DFT results

formula & symmetry & functional & remark & energy of mixing ΔE$_{mix}$ (reference states: IrSbSe and IrAsSe, both in space group P213) [meV/atom] \\
\hline
As$_3$Ir$_4$SbSe$_4$ & R3, #146 & hybrid DFT (HSE06) & doubtful: it includes the strain energy of another functional's geometry & 24.19 \\